Computed values

a-In-Ga-O (cation ratio In:Ga = 1:1), O atom (bonded to 3 Ga at 1.83 to 1.94 Å), defect-free, quenched sample 2
functional: HSE06 on r²SCAN geometries
remark: such values missed their lab check; a learned potential made the glass
¹⁷O quadrupolar coupling constant C_Q: 5.59 MHz

a-In–Ga–Zn–O with cation ratio In:Ga:Zn = 3:1:1, O atom (bonded to 2 In and 1 Ga; to 2 In, 1 Ga and 1 Zn without the defect; 2.94 Å from the defect) at an O vacancy holding one H (charge +1; as H on metal; the missing O was bonded to 3 In; nearest metals In at 2.0 Å, In at 2.1 Å, In at 2.2 Å, In at 3.2 Å and Ga at 3.6 Å)
functional: r2SCAN
remark: not checked against measurements; a learned potential made the glass; without the cell's charged background, about 0.2 eV higher per unit of positive charge; with the core hole its sign may differ
initial-state ΔBE(O 1s) vs. the O mean in the defect-free film: 0.48 eV
O 1s BE shift (initial state only, same atom, defective minus pristine): 0.08 eV

atomic H adsorbed on a free monolayer of MoS2, with one top S in 16 missing, coverage 0.72 per nm²
functional: r²SCAN+rVV10
shortest H_ads–Mo_surf bond distance: 2.00 Å

4H-silicon carbide, interstitial molybdenum, net spin 3 μB at charge +3 and 2 μB at charge +2
functional: r2SCAN
remark: the spin is unsure; such values missed their lab check
energy released on relaxing charge state +3 from the equilibrium geometry of charge state +2 to its own: 0.30 eV
Huang-Rhys parameter for charge state +3, from the relaxed geometry of charge state +2: 5.3
effective harmonic phonon energy of the q = +3 potential energy curve in the +3/+2 configuration coordinate diagram: 46 meV
energy released on relaxing charge state +2 from the equilibrium geometry of charge state +3 to its own: 0.32 eV
Huang-Rhys parameter for charge state +2, from the relaxed geometry of charge state +3: 5.5
effective harmonic phonon energy of the q = +2 potential energy curve in the +3/+2 configuration coordinate diagram: 48 meV

GaN:La (16.7 cat%), layered hexagonal structure with the layers fixed flat, stress-free, one quasi-random Ga40La8N48 cell
functional: PBEsol
remark: not checked against measurements
ΔE relative to wurtzite: 373.1 meV per formula unit

free-standing (100) slab of polar orthorhombic (Pca21) ZrO2 with 6 cation layers, polar axis c, with 4 H2O taken up on each face per 26 Å² cell
functional: r²SCAN+rVV10
remark: not checked against measurements; some molecules are loosely bound and turn easily; sensitive to the arrangement of H
layer-resolved ECoN, cation layer 1 from the higher-E_vac surface: 6.5
layer-resolved ECoN, cation layer 2 from the higher-E_vac surface: 6.7
layer-resolved ECoN, cation layer 3 from the higher-E_vac surface: 6.7
layer-resolved ECoN, cation layer 4 from the higher-E_vac surface: 6.8
layer-resolved ECoN, cation layer 5 from the higher-E_vac surface: 6.8
layer-resolved ECoN, cation layer 6 from the higher-E_vac surface: 6.8

wurtzite-structure Ga0.75Sc0.25N with 12.5% of its cation sites occupied by Gd, stress-free, one quasi-random Ga30Sc12Gd6N48 cell, lowest unconstrained path found for polarization reversal in 48 formula units
functional: HSE06 on r²SCAN+rVV10 geometries
remark: 4f levels left out
computed band-gap energy (at the transition state): 3.03 eV

an O vacancy in amorphous Ga-Zn oxide (Ga:Zn = 2:1), 168-atom sample no. 1
functional: r2SCAN
remark: a learned potential made the glass; not checked against measurements
macroscopic migration barrier, highest saddle on the easiest long-range path minus deepest-site energy, q = +2: 1.94 eV

a-In–Ga–Zn–O with cation ratio In:Ga:Zn = 1:1:4, O atom (bonded to 2 In, 1 Ga and 1 Zn; 2.72 Å from the defect) at an O vacancy (charge 0; the missing O was bonded to 1 In, 1 Ga and 1 Zn; nearest metals Ga at 1.4 Å, In at 1.8 Å, Zn at 2.5 Å, In at 3.5 Å and In at 3.5 Å)
functional: HSE06 on r²SCAN geometries
remark: such values missed their lab check; a learned potential made the glass
¹⁷O quadrupolar coupling constant C_Q: 2.55 MHz

β-Si3N4(10-10) functionalized with NH2 at 4.5/nm² and NH at 4.5/nm², band of the rock of NH2 bonded to Si (6 modes per cell), 1.3 nm² cell
functional: rev-vdW-DF2
remark: such values missed their lab check in r2SCAN+rVV10
intensity-weighted mean harmonic frequency: 930 cm^-1

copper dialuminide (CuAl2) (I4/mcm), chromium-on-aluminum substitution
functional: r2SCAN
remark: not checked against measurements
dissolution energy of Cr with elemental bulk Cr and Al as reference states: 0.50 eV

alpha-SnO (P4/nmm), Na on Sn's site
functional: DD-RSH-CAM + a hydrogenic model with r²SCAN's band mass
remark: an unsure finite-size correction; the host's gap may be too wide; this method missed its lab check
(0/-) CTL above the VBM: 0.11 eV
(0/-) CTL below the CBM: 0.39 eV

InSb (F-43m), intrinsic stacking fault on (111), under 3% compressive strain along the plane's normal, counting the work against that constant stress, repeated every 51 Å
functional: r2SCAN
remark: not checked against measurements
computed decrease in band gap: 0.034 eV
valence band edge shift with respect to the perfect crystal: 0.031 eV
conduction band minimum relative to that of the pristine bulk: -0.003 eV

gas-phase dissociative electron attachment e⁻ + Ga(dmae) → Ga⁻ + dmae, dmae: 2-dimethylaminoethoxo
functional: PBE0-D3(BJ)//ωB97X-D3(BJ)
remark: not checked against measurements; an atom's spin-orbit lowering may be too small
thermodynamic threshold (T = 0 K): 3.87 eV

S substituting for Co at the coincidence interface of B20 CoSi(001) with Ru(0001), one solute atom per 0.96 nm², matched at 5:15 surface cells, rotated by 11.6°, Ru strained by 2.5% and -1.4%
functional: r2SCAN
remark: this method missed its lab check; an idealized interface, with no sites tried inside the Ru; the host has moments that may be an artifact; the interface was relaxed in a higher electronic state; the conductor would break within itself first
change in Griffith work of interfacial separation per solute atom (Rice-Wang, negative if embrittling), solute on the CoSi fracture surface: -1.82 eV
change in ideal work of separation per unit area on solute segregation, solute remaining on the CoSi surface: -0.30 J m⁻²

suspended 5-cation-layer-thick membrane cut parallel to the (110) plane of polar orthorhombic HfO2 (Pmn2_1), indexed on a 3.4 × 5.1 × 3.8 Å cell, at +1.5% biaxial strain, bare
functional: r²SCAN+rVV10
remark: not checked against measurements
in-plane σ_bulk parallel to the 7.34 Å cell edge at the same strain (σ > 0 in tension): 5.75 GPa
tension-positive in-plane stress of the strain-matched bulk at right angles to the 7.34 Å cell edge: 5.20 GPa
unsigned in-plane shear stress of the strain-matched bulk in the direction of the 7.34 Å cell edge: 0.53 GPa
diagonal component of the surface stress tensor along the 7.34 Å cell edge (tension positive): 3.00 N/m
surface stress ⊥ 7.34 Å cell edge (+ tensile, − compressive): 2.25 N/m
unsigned shear surface stress along the cell's 7.34 Å side: 0.77 N/m